First-principles data

Within B3LYP-D4/C-PCM, water attack on Si(OH)3-OH with Si–O bond rupture under aqueous conditions (6 additional explicit water molecules, pure water, associative mechanism) (remark: this method missed its lab check) is found to have a Gibbs free energy rise ΔG (25 °C, between the two barrier-defining points of ωB97M-V) of 77.9 kJ/mol.
NH3-assisted hydrolysis of the Si–N bond in the silicon nitride cluster model Si(OH)3-NHSi(OH)3 in aqueous solution (3 added explicit waters, c(etchant) = 1 mol/L, along the associative path) was studied in B3LYP-D4/C-PCM (remark: this method missed its lab check; ωB97M-V's Si-N barriers are far below those from measured etch rates), where its Gibbs free energy rise ΔG (25 °C, between the two barrier-defining points of ωB97M-V) equals 61.5 kJ/mol.
Within B3LYP-D4/C-PCM, In-N bond breaking by acid hydrolysis (H3O⁺, aqueous) in the In(OH)2(H2O)-NHIn(OH)2(H2O) cluster model of InN (reactants plus 3 explicit H2O, etchant conc. 1 M, hydrolysis route) (remark: this method missed its lab check; the metal has fewer neighbors than in many solids, so may react far more easily than its film; the metal may hold too few waters; ωB97M-V's barriers on metals are below measured ones; forms with a further bridge, which can be much lower, were left out) is found to have a Gibbs free energy rise ΔG (25 °C, between the two barrier-defining points of ωB97M-V) of 86.7 kJ/mol.
Within B3LYP-D4/C-PCM, the aqueous-phase indium–arsenic bond oxidation of In(OH)2(H2O)-AsH2 (a model cluster for InAs) with H2O2 as the oxidizing agent and H3O⁺ present (3 extra explicit H2O, preassociated etchant at 1 mol/L, multistep oxidation) (remark: this method missed its lab check; B3LYP-D4 and ωB97M-V disagree, so the saddle may be misplaced; the metal has fewer neighbors than in many solids, so may react far more easily than its film; the metal may hold too few waters; ωB97M-V's barriers on metals are below measured ones) is found to have a Gibbs free energy rise ΔG (25 °C, between the two barrier-defining points of ωB97M-V) of 76.8 kJ/mol.
Within B3LYP-D4/C-PCM, aqueous H2O2 with NH3 oxidizing the Ge-Ge bond of the germanium model cluster Ge(GeH3)2(OH)-GeH3 (3 extra explicit H2O, preassociated etchant at 1 mol/L, multistep oxidation) (remark: this method missed its lab check; ωB97M-V's barriers for Ge and SiGe are far above those from measured etch rates) is found to have a Gibbs free energy rise ΔG (25 °C, between the two barrier-defining points of ωB97M-V) of 96.1 kJ/mol.
Within B3LYP-D4/C-PCM, Si-O bond breaking by HF(aq) in SiO2 modeled as a SiF3-OSi(OH)3 cluster (4 added explicit waters, c(etchant) = 1 mol/L, along the associative path) (remark: this method missed its lab check) is found to have a Gibbs free energy rise ΔG (25 °C, between the two barrier-defining points of ωB97M-V) of 26.6 kJ/mol.
Within B3LYP-D4/C-PCM, the aqueous cleavage of the B-O bond of BF2-OSi(OH)3 (a cluster model of borosilicate glass) by F⁻ with NH4⁺ (explicit solvation by 3 extra waters, 1 molar etchant in preassociated form, associative channel) (remark: this method missed its lab check) is found to have a Gibbs free energy rise ΔG (25 °C, between the two barrier-defining points of ωB97M-V) of 99.3 kJ/mol.
the aqueous cleavage of the Ta-O bond of TaO(OH)2-OTaO(OH)2 (a cluster model of Ta2O5) by water (2 further explicit waters, in pure water, hydrolysis) was studied in B3LYP-D4/C-PCM (remark: this method missed its lab check; rough, as its top isn't a saddle; the metal has fewer neighbors than in many solids, so may react far more easily than its film; the metal may hold too few waters; ωB97M-V's barriers on metals are below measured ones; forms with a further bridge, which can be much lower, were left out), where its Gibbs free energy rise ΔG (25 °C, between the two barrier-defining points of ωB97M-V) equals 42.3 kJ/mol.
Within B3LYP-D4/C-PCM, the aqueous cleavage of the Si-N bond of Si(NH2)2(OH)-NHSiH3 (a cluster model of silicon nitride) by HF2⁻ (1 further explicit water, etchant at 1 mol/L, associative path) (remark: this method missed its lab check; probably overstates the barrier, as another protonated group would leave first; with so few waters the barrier may be far off; ωB97M-V's Si-N barriers are far below those from measured etch rates) is found to have a Gibbs free energy rise ΔG (25 °C, between the two barrier-defining points of ωB97M-V) of 63.3 kJ/mol.
Within B3LYP-D4/C-PCM, wet-chemical oxidation of the Ge-H bond in Ge(GeH3)(OH)2-H (cluster model for Ge) with an aqueous H2O2 solution (extra explicit H2O: 3, etchant: 1 mol/L, reaction type: multistep oxidation) (remark: this method missed its lab check; ωB97M-V's barriers for Ge and SiGe are far above those from measured etch rates) is found to have a Gibbs free energy rise ΔG (25 °C, between the two barrier-defining points of ωB97M-V) of 127.6 kJ/mol.
the aqueous cleavage of the Si-O bond of Si(OSiH3)(OH)2-OH (a cluster model of SiO2) by HF with H3PO4 (3 further explicit waters, etchant at 1 mol/L, its parts already together, associative path) was studied in B3LYP-D4/C-PCM (remark: this method missed its lab check), where its Gibbs free energy rise ΔG (25 °C, between the two barrier-defining points of ωB97M-V) equals 55.0 kJ/mol.
the aqueous-phase germanium–silicon bond oxidation of Ge(SiH3)2(OH)-SiH3 (a model cluster for SiGe) with H2O2 as the oxidant and F⁻ present (3 extra explicit H2O, preassociated etchant at 1 mol/L, multistep oxidation) was studied in B3LYP-D4/C-PCM (remark: this method missed its lab check; ωB97M-V's barriers for Ge and SiGe are far above those from measured etch rates), where its Gibbs free energy rise ΔG (25 °C, between the two barrier-defining points of ωB97M-V) equals 56.0 kJ/mol.